Simulation summary

1. initially clean Au(111) after adsorption of 4.6 F atoms per nm², 0.87 nm² supercell: rev-vdW-DF2//r²SCAN+rVV10 (remark: r2SCAN+rVV10 missed its lab check on level shifts) work function Φ 6.64 eV, work function shift with respect to the unmodified surface 1.20 eV
2. diamond(111), with one H on each top C atom, recoil ejection of C from the surface, C launched straight out along the surface normal, E_recoil = 25.55 eV, 4×C-C bonds, 1.59 Å under the highest atom, A = 0.88 nm², T = 0 K, one run: r²SCAN molecular dynamics net potential-energy increase ΔEp after 39.54 fs 20.42 eV, net potential-energy increase ΔEp after 51.78 fs 19.09 eV, net potential-energy increase ΔEp after 63.2 fs 18.16 eV
3. In-Zn-O in the amorphous phase (In:Zn at. ratio 2:1), H atom (neighbours Zn at 1.62 Å (which has 3 O), Zn at 1.67 Å (3 O); nearest O at 2.72 and 2.77 Å) at interstitial H (charge -1; as H on metal; nearest metals Zn at 1.6 Å, Zn at 1.7 Å, In at 2.9 Å, In at 3.3 Å and Zn at 3.6 Å): LAK on r²SCAN geometries (remark: such values missed their lab check, which had only other elements; a learned potential made the glass; usually not the lowest form at this charge; includes a lasting rearrangement of the glass; the sign means little, as η is near 1) C_Q (e²qQ/h) of ²H 0.051 MHz, EFG asymmetry parameter η 0.90
4. diamond cubic Si [Fd-3m], H_i–S_Si pair, charge 0, spin 1/2, about C3v symmetry, nucleus: Si with 4 Si at 2.35 to 2.37 Å, 3.81 Å from the atom with the most spin, mean of 6 alike: PBEsol on HSE06 geometries (remark: the cell is far too small for this state; the isotropic part lacks core polarization) ²⁹Si Fermi contact term -20.2 MHz, silicon-29 dipolar hyperfine coupling constant (A∥ − A_iso)/2 -0.84 MHz
5. GaP:C (F-43m, [C] = 1.5×10²¹ cm⁻³, 6.25% of the P sublattice), neutral dopants arranged periodically, fixed undoped r2SCAN cell, without spin-orbit interaction: r2SCAN (remark: not checked against measurements) shift of the valence band maximum on doping, referenced to the host atomic cores 0.078 eV, spectral weight retained by the valence band edge 98 %, C-projected weight of the valence-band edge 4.4 %, shift of the conduction band minimum on doping, referenced to the host atomic cores 0.086 eV, retained spectral weight at the conduction band minimum (CBM) 96 %, projection of the CBM state onto C 0.8 %
6. SiH3CH3 adsorbed on the Si-terminated CoSi2(111) surface precovered with 16.1 Si atoms/nm², supercell area of 1.12 nm²: r²SCAN+rVV10//rev-vdW-DF2 (remark: the same calculation in rev-vdW-DF2 missed its lab check on clean surfaces) surface binding energy of the adsorbate, Eb (negative if bound) -0.26 eV, change in adsorption energy relative to the clean surface (positive = weaker binding) 0.02 eV
7. amorphous 5:1:6 indium-gallium-zinc oxide, O atom (bonded to 3 In at 2.01 to 2.07 Å), defect-free, melt-quenched sample 5: r2SCAN (remark: such values missed their lab check; a learned potential made the glass) electric quadrupole coupling constant C_Q of the O-17 nucleus 5.19 MHz, EFG asymmetry parameter η 0.36
8. quartz (SiO2) [P3221], S_O–B_Si pair, charge 0, spin 1/2, about C1 symmetry, nucleus: S with 1 Si at 2.09 Å, part of the defect and with the most spin: r²SCAN on HSE06 geometries quadrupole coupling constant (QCC) eQV_zz/h for sulfur-33 -41.4 MHz, integrated spin magnetization in the atom's Voronoi volume 0.854 electrons
9. Ga-Zn-O in the amorphous phase (Ga:Zn at. ratio 1:2), O atom (bonded to 1 Ga and 2 Zn; 2.96 Å from the defect) at an O vacancy holding one H (charge -1; as H on metal; the missing O was bonded to 1 Ga and 3 Zn; nearest metals Zn at 1.8 Å, Zn at 1.9 Å, Zn at 1.9 Å, Ga at 2.3 Å and Zn at 3.2 Å): HSE06 on r²SCAN geometries (remark: such values missed their lab check; a learned potential made the glass; metals trap two of the electrons, and in HSE06 such forms are almost never as stable as charge +1) electric quadrupole coupling constant C_Q of the O-17 nucleus 5.22 MHz
10. polar dissociation of an isolated Nb(SiH3)Cl4 molecule to NbCl4⁻ and SiH3⁺ by electron impact: CCSD(T)//ωB97X-D3(BJ) (remark: not checked against measurements; a large triples correction) thermochemical threshold at 0 K 6.97 eV
11. NiAl [Pm-3m], Zr migration by the vacancy mechanism, starting from Zr on Ni's site and a vacancy of Ni, whose lowest pair has Zr moved to Al's site: optB86b-vdW on r²SCAN geometries (remark: the same calculation in r2SCAN missed its lab check; an upper bound) Q at fixed vacancy concentration 2.17 eV
12. surface-hydroxylated bixbyite-structured In2O3(111) bearing 3.4 bridge-bonded OH per nm², surface In atom (bonded to 5 O, and to N of the adsorbate; 1.1 Å below the adsorbate-free surface's top heavy atom; one of 2 alike) beside the adsorbed product of the step O-H* + Sn(NMe2)4 → O-Sn(NMe2)3* + HNMe2, surface coverage 0.56 nm⁻²: r²SCAN on r²SCAN+rVV10 geometries (remark: the product may have lower forms) Bader atomic charge q(In) in the electronic ground state 1.90 e, Bader charge of In with the core hole (hole charge included) 2.31 e, peak-to-peak variation of the initial-state indium 3d5/2 shift among like atoms 0.13 eV
13. NH3* → NH2* + H* step on iridium(111) carrying 2.5 preadsorbed N,N'-dimethylacetamidinate (Me-amd) ligands per nm², 1.61 nm² cell, Me-amd: N,N'-dimethylacetamidinate: RPBE//rev-vdW-DF2 (remark: any barrier to entering the layer is left out) saddle-point energy with respect to the gaseous reactant 0.91 eV
14. argutite (GeO2), Si_Ge–Al_Ge pair, charge 0, spin 1/2, about Cs symmetry, nucleus: O with 1 Si at 1.78 Å and 2 Ge at 1.89 to 1.95 Å, 2.54 Å from the atom with the most spin, mean of 2 alike: r²SCAN on HSE06 geometries (remark: in a test radical the isotropic part was over 25% off the all-electron value) ¹⁷O Fermi contact term -4.43 MHz, A_dip(¹⁷O) (A∥ = A_iso + 2A_dip) -6.88 MHz
15. h-BN, Mg_B–C_B pair, in the 0 charge state, C1 point group, lattice fixed at experiment: r2SCAN shortest C–N bond length at the defect 1.303 Å, total magnetic moment (spin contribution) 0 μ_B
16. B at the Ir/TaN coincidence phase boundary, (111) plane of Ir against the N-terminated (0001) plane of WC-type TaN, one solute atom per 1.02 nm², with TaN strained 2.7% and 2.7% to fit a 16:13 surface-cell match at 13.9° rotation: PBEsol (remark: the same calculation in r2SCAN missed its lab check; an idealized interface, with no sites tried inside the TaN; the fracture surfaces are metastable) Rice-Wang embrittlement energy per solute atom, signed negative for embrittlers and positive for cohesion enhancers, solute ending up on the Ir fracture surface -0.21 eV
17. polar Pca2₁ phase of Hf0.5Zr0.5O2 with 12.5 cat.% Al and 6.25 cat.% W, zero stress, one Hf13Zr13Al4W2O64 special quasirandom structure (SQS): HSE06 on r²SCAN+rVV10 geometries (remark: not checked against measurements) calculated bandgap energy (counting any defect levels) 3.80 eV
18. In-Zn-O in the amorphous phase (In:Zn at. ratio 1:5), H atom (neighbours Zn at 1.64 Å (which has 3 O), Zn at 1.81 Å (3 O); nearest O at 2.67 and 2.72 Å) at an O vacancy holding one H (charge -1; as H on metal; the missing O was bonded to 2 In and 2 Zn; nearest metals Zn at 1.8 Å, Zn at 2.0 Å, In at 2.3 Å, In at 2.7 Å and Zn at 3.4 Å): r2SCAN (remark: such values missed their lab check, which had only other elements; a learned potential made the glass; it may ionize in a larger cell; metals trap two of the electrons, and in HSE06 such forms are almost never as stable as charge +1) C_Q (e²qQ/h) of ²H 0.060 MHz, EFG asymmetry parameter η 0.30
19. MgAl2O4 spinel [Fd-3m], P on Mg's site: HSE06 max. stable charge state q 3 e, lowest stable defect charge state -1 e
20. wurtzite AlN [P63mc], Re on Al's site, charge -1, spin 5/2, about C3v symmetry, nucleus: Al with 4 N at 1.85 to 1.90 Å, 3.22 Å from the atom with the most spin, mean of 3 alike: PBEsol on HSE06 geometries (remark: the isotropic part lacks core polarization) a_iso(²⁷Al) 7.20 MHz, ²⁷Al dipolar hyperfine coupling b (A∥ = a_iso + 2b) 0.60 MHz
21. reconstructed variant of F-bearing amorphous HfO2, recoil ejection of HfF4 from the surface, outward-normal kick to the whole HfF4 group incl. shared ligands, 2 Hf-O and 3 F-Hf bonds to the surface, Hf 1.90 Å below the highest atom, 1.19 nm² cell, 0 K: r2SCAN (remark: a learned potential made the glass) average net atomic charge (Bader) per O atom bonded to it before the recoil is applied -1.27 e
22. AlAs [F-43m], recoiling As atom, bonded to 4 Al, 144-atom cell at 0 K, kicked along [0.32 -0.48 1], 26° from pointing at a bonded neighbour, on a line that passes 1.1 Å from the Al atom 2.2 Å ahead, one trajectory after a recoil of 18.8 eV: HSE06 on r²SCAN geometries (remark: not checked against measurements) stored energy of the relaxed damage 5.48 eV
23. WOF4(ads) → WOF3(ads) + F(ads) on tetragonal WSi2(112) (Si termination, Si precoverage 14.5 nm⁻²), supercell area of 1.24 nm²: harmonic transition-state theory on RPBE//rev-vdW-DF2 (remark: the search may have missed a lower arrangement of the layer; may be too fast, as any rise to the separated fragments isn't counted) log10 γ at 300 °C, γ = reaction probability per gas-surface collision -8.3
24. Ga-Zn-O in the amorphous phase (Ga:Zn at. ratio 5:1), O atom (bonded to 2 Ga and 1 Zn at 1.80 to 2.06 Å), defect-free, melt-quenched sample 4: HSE06 on r²SCAN geometries (remark: such values missed their lab check; a learned potential made the glass) electric quadrupole coupling constant C_Q of the O-17 nucleus 4.83 MHz
25. CuCl (110), reaction Cu(DME)* + Cl* → Cu vacancy + CuCl(DME)(g) (DME = 1,2-dimethoxyethane) at a top Cu atom (originally bonded to 3 Cl), 1.60 nm² supercell: ωB97M-V//r²SCAN+rVV10 (remark: not checked against measurements; the whole slab distorted, so it may not be the real surface) E_des(etch product) 2.23 eV
26. Si-O bond breaking by H2O in the water-solvated Si(OH)2F-OSiH3 cluster model of SiO2, no added explicit water, 1 mol L⁻¹ etchant, associative reaction path: ωB97M-V/SMD//B3LYP-D4 (remark: this method missed its lab check) G_rel of the reactant complex (RC) at 25 °C, with the infinitely separated reactants set to zero 5.4 kJ/mol, ΔG‡(TS1) vs. separated reactants (Si–O formation, 25 °C) 38.9 kJ/mol, free energy of the adduct intermediate relative to the isolated reactants at 25 °C 37.4 kJ/mol, relative Gibbs energy of TS2 (Si-O cleavage and H transfer, 25 °C, separated reactants = 0) 125.7 kJ/mol, ΔG of the product complex vs. separated reactants (25 °C) 25.9 kJ/mol
27. ZrO2 with the monoclinic P21/c structure, Y acceptors on 12.5% of the cation sublattice, O-site vacancies (3.12%) providing charge compensation, film constrained in plane to the (001) net of the polar phase, biaxially strained by -2%, own lowest-energy orientation, alloy modeled by one Zr28Y4O62 SQS: PBEsol (remark: not checked against measurements) direction-averaged clamped-strain static permittivity 19.3, static permittivity normal to the film at fixed strain, with its long axis along the film's normal and its twofold axis in the film's plane 17.0, mean electronic dielectric constant 5.14, smallest principal component of the clamped static dielectric tensor 16.9, intermediate principal clamped static permittivity ε^S 19.9, largest principal static dielectric constant at fixed strain 21.1
28. normal Si–O bond close to the interface of HfO2/SiO2 on Si(110), 1.0 Å into the amorphous SiO2 from interface 1, the upper (110) face of Si against SiO2, total charge 0, reaction: among the atoms of Si-O + H2O, a step that breaks O-H and forms O-H, O-Hf and Si-O: r²SCAN+rVV10 (remark: one path at one site in one model; a more direct path may be much lower; may include a change elsewhere in the stack; not checked against measurements) apparent reaction barrier measured from the isolated neutral site and gaseous H2O 0.65 eV
29. substitutional F on the O site in amorphous In-Ga-O (In:Ga = 1:2), on O site, pre-defect bond distances to Ga/In/In = 1.83/2.06/2.15 Å, EC − EF = 0, w.r.t. ½F2 and ½O2: DD-PBE0 (remark: a learned potential made the glass; not checked against measurements; one site in one model; it settled at another place or with other bonds; includes a lasting rearrangement of the glass) formation energy in charge state +1 0.00 eV
30. first TS of the aqueous Zr(OH)3-OZr(OH)3 + H3PO4 reaction (Zr-O bond breaking, cluster model of ZrO2), 4 further explicit waters, etchant at 1 mol/L, a path on which the metal first binds the new group; at this point: Zr-O forms: ωB97M-V/SMD//B3LYP-D4 Wiberg bond index of the Zr–O bond to the leaving group 0.45, IAO partial charge of the central Zr 1.75 e, IAO atomic charge on the departing O atom -0.82 e, Zr-O Wiberg bond order (forming bond) 0.10
31. NiGe [Pnma], MnP-type structure, axes b < a < c, in shear on (010) along [001], other stresses relaxed: r2SCAN normal strain εn across the shear plane at γ = 10.5% 1.3 %
32. amorphous 3:2:1 indium-gallium-zinc oxide, O atom (bonded to 1 In and 2 Ga; 3.02 Å from the defect) at an O vacancy (charge 0; the missing O was bonded to 1 In and 2 Ga; nearest metals In at 1.7 Å, Ga at 1.8 Å, Ga at 2.6 Å, Ga at 3.1 Å and In at 3.8 Å): LAK on r²SCAN geometries (remark: such values missed their lab check; a learned potential made the glass) electric quadrupole coupling constant C_Q of the O-17 nucleus 5.42 MHz